Computed values

Mg2GeSiN4 (Pc) by MACE-MPA-0 (machine-learned potential) => cell volume per atom 11.5 Å3/atom